First-principles data

Q: What does r2SCAN meta-GGA give for Pt2Cu3 (space group P-3m1)?
A: The density is 12.83 g/cm³, the mean distance to the nearest neighbour is 2.475 Å, the lattice constant a is 4.144 Å, the lattice constant c is 5.056 Å and the mean distance from the Cu site to its first shell of neighbours is 2.699 Å.

Q: What does GGA-PBE give for In2ZnO4 (space group R3m)?
A: The density is 6.250 g/cm³, the mean distance to the nearest neighbour is 2.086 Å, the lattice constant a is 3.520 Å, the lattice constant c is 26.66 Å and the mean distance from the In site to its first shell of neighbours is 2.194 Å.

Q: What does GGA-PBE give for Na3H6NbO7 (space group R3)?
A: The density is 2.653 g/cm³, the mean distance to the nearest neighbour is 1.471 Å, the lattice constant a is 8.741 Å, the lattice constant c is 7.945 Å and the mean distance from the Nb site to its 4 nearest neighbours is 1.867 Å.

Task: estimate the GGA-PBE result for Zr5SiN8 (space group R-3m).
Answer: density 5.493 g/cm³, mean distance to the nearest neighbour 2.056 Å, lattice constant a 6.432 Å, lattice constant c 15.10 Å and mean distance from the Zr site to its first shell of neighbours 2.170 Å

Q: What does GGA-PBEsol give for BaTi2SnO6 (space group P4/mmm)?
A: The density is 6.061 g/cm³, the mean distance to the nearest neighbour is 2.134 Å, the lattice constant a is 5.577 Å, the lattice constant c is 3.944 Å and the mean distance from the Ba site to its 12 nearest neighbours is 2.798 Å.

Task: estimate the GGA-PBEsol result for Nb6PbGe (space group P-6m2).
Answer: density 9.745 g/cm³, mean distance to the nearest neighbour 2.827 Å, lattice constant a 5.832 Å, lattice constant c 4.844 Å and mean distance from the Nb site to its 12 nearest neighbours 2.929 Å

Q: What does r2SCAN+D3(BJ) give for W4S5Se3 (space group Cm) (Cm order with 25% unlike pairs)?
A: The density is 8.281 g/cm³, the mean distance to the nearest neighbour is 2.436 Å, the lattice constant a is 25.96 Å, the lattice constant b is 3.217 Å, the lattice constant c is 5.569 Å and the β of the conventional cell is 102.4 °.

Task: estimate the GGA-PBE result for AgI (space group Pm-3m).
Answer: density 6.817 g/cm³, mean distance to the nearest neighbour 3.336 Å, lattice constant a 3.853 Å and mean distance from the Ag site to its 8 nearest neighbours 3.336 Å
Experiment gives AgI (α, hexagonal, P63mc) a density of 5.683 g/cm³ (293 K).